Simulation summary

rocksalt HfN | WC | near-Fermi-level density of states (DOS, window half-width ≈ 0.4 eV): 0.316 states/eV per atom
TaMoSSe<sub>3</sub> (P3m1), neutral selenium-on-sulfur antisite (Se<sub>S</sub>), 24-atom cell | PBE+D3(BJ) (remark: doubtful) | near-Fermi-level density of states (DOS, window half-width ≈ 0.4 eV): 0.356 states/eV per atom
Ta (Im-3m) | DFT (PBEsol) | near-Fermi-level density of states (DOS, window half-width ≈ 0.4 eV): 1.259 states/eV per atom | Hill shear modulus: 65.78 GPa | Young's modulus (Voigt–Reuss–Hill average): 178.6 GPa | single-crystal elastic constant C11: 284.2 GPa | single-crystal elastic constant C12: 170.2 GPa | single-crystal elastic constant C44: 72.39 GPa [experiment: shear modulus 70.5 GPa (polycrystal, 293 K, technically pure, vacuum-arc melted), Young's modulus 185.7 GPa (isotropic), C11 262 GPa (bcc), C12 161 GPa (bcc), C44 82.55 GPa (cubic, single crystal, 298 K)]
CuAl2-type CrSb<sub>2</sub> | r2SCAN meta-GGA | near-Fermi-level density of states (DOS, window half-width ≈ 0.4 eV): 0.570 states/eV per atom | spin polarization near the Fermi level: 14.47 % | largest local spin magnetic moment μ<sub>spin</sub>: 2.765 μ_B [experiment: CrSb2 (marcasite/loellingite type, Pnnm): ordered moment 1.94 μB (for Cr, 4 K, neutron diffraction)]
Sr<sub>2</sub>NbTiO<sub>6</sub> (P4/mmm), neutral oxygen monovacancy (V<sub>O</sub>) (next to 2 Ti), 30-atom cell | PBEsol+U | near-Fermi-level density of states (DOS, window half-width ≈ 0.4 eV): 0.295 states/eV per atom
ordered Sr<sub>0.5</sub>Ca<sub>0.5</sub> (P4/mmm), neutral calcium monovacancy (V<sub>Ca</sub>), 32-atom cell | r2SCAN meta-GGA | near-Fermi-level density of states (DOS, window half-width ≈ 0.4 eV): 1.188 states/eV per atom
CoNiSi<sub>4</sub> (R-3m), neutral cobalt-on-nickel antisite (Co<sub>Ni</sub>), 24-atom cell | DFT (PBEsol) | near-Fermi-level density of states (DOS, window half-width ≈ 0.4 eV): 0.230 states/eV per atom
NbW3S8 (Cm) | DFT-LDA | near-Fermi-level density of states (DOS, window half-width ≈ 0.4 eV): 0.304 states/eV per atom
TiW4Ru5 (P4/mmm), Ta substituting for W (site 1 of 2), 12.5% Ta | optB88-vdW | near-Fermi-level density of states (DOS, window half-width ≈ 0.4 eV): 0.916 states/eV per atom
cubic perovskite BaNbO<sub>3</sub> | DFT (PBEsol) | near-Fermi-level density of states (DOS, window half-width ≈ 0.4 eV): 0.243 states/eV per atom
CaMnSi (P4/nmm), germanium atom occupying a silicon lattice site (Ge<sub>Si</sub>), 1 in 8 | DFT-LDA | near-Fermi-level density of states (DOS, window half-width ≈ 0.4 eV): 0.720 states/eV per atom | spin polarization near the Fermi level: -23.75 % | net spin magnetic moment per cell: 16.8 μ_B | largest local spin magnetic moment μ<sub>spin</sub>: 2.449 μ_B
B19′ NiTi, under -1.5% of biaxial strain in the (010) plane | r2SCAN meta-GGA | near-Fermi-level density of states (DOS, window half-width ≈ 0.4 eV): 0.764 states/eV per atom